Calculated properties

Crystal, Space group, Theory, Density ρ [g/cc], Energy above the lowest-energy combination of other phases [meV/atom], Atomisation energy per atom [eV atom⁻¹]
half-Heusler TaFeSb, F-43m, DFT-r2SCAN, 11.53, -54, 5.21